DFT results

Calculations on Ca2SnO4 (space group No. 55) with r2SCAN yield a static dielectric constant of 11.7. With r2SCAN and r2SCAN+rVV10, we obtain for RbSrCl3 (space group No. 62) a static dielectric constant of 6.5. With r2SCAN, we obtain for Na2PtC2 (space group No. 164) a static dielectric constant of 13.2. Calculations on CrPSeS3 (space group No. 12) with r2SCAN+rVV10 and HSE06 yield a static dielectric constant of 8.3. With r2SCAN and HSE06, we obtain for BaGd2PtO5 (space group P4/mbm) a static dielectric constant of 25.0. Calculations on Ag3FeF8 (space group No. 1) with PBEsol+U yield a static dielectric constant of 6.2. With r2SCAN, we obtain for LiP (space group No. 14) a static dielectric constant of 16.3. With r2SCAN, we obtain for ScGeTaO6 (space group No. 102) a static dielectric constant of 23.8. With r2SCAN, we obtain for LiBeN2H5F4 (space group No. 33) a static dielectric constant of 5.4. Calculations on ZnFeTi(PO4)3 (space group R3c) with r2SCAN+U and HSE06 yield a static dielectric constant of 11.5. With r2SCAN, we obtain for Ba2LaZn2TaO8 (space group No. 123) a static dielectric constant of 97.3. With r2SCAN+U and HSE06, we obtain for Ba2Cu2NiF12 (space group P-1) a static dielectric constant of 9.2. Calculations on NiTi4(PO4)6 (space group No. 148) with r2SCAN+U and HSE06 yield a static dielectric constant of 11.6. With r2SCAN, we obtain for Pb3ZrTi2O9 (space group No. 25) a static dielectric constant of 84.0. Calculations on Ag4InF7 (space group No. 2) with r2SCAN yield a static dielectric constant of 21.1. With r2SCAN+U and HSE06, we obtain for Fe(SeO3)F (space group P21/c) a static dielectric constant of 10.5. Calculations on InSbSe3 (space group No. 62) with r2SCAN and r2SCAN+rVV10 yield a static dielectric constant of 29.3. Calculations on YPS4 (space group No. 2) with r2SCAN and r2SCAN+rVV10 yield a static dielectric constant of 8.0. Calculations on In3SeF7 (space group P3m1) with r2SCAN and r2SCAN+rVV10 yield a static dielectric constant of 4.9. Calculations on BaCu2GeSe4 (space group P3121) with r2SCAN and r2SCAN+rVV10 yield a static dielectric constant of 11.8. Calculations on Y2IrO6 (space group No. 136) with r2SCAN and HSE06 yield a static dielectric constant of 22.0. Calculations on GePN3 (space group P21) with r2SCAN yield a static dielectric constant of 8.6. With r2SCAN, we obtain for Ba2In2O5 (space group C2/m) a static dielectric constant of 15.1. With r2SCAN and r2SCAN+rVV10, we obtain for ScSbTe3 (space group No. 62) a static dielectric constant of 26.7.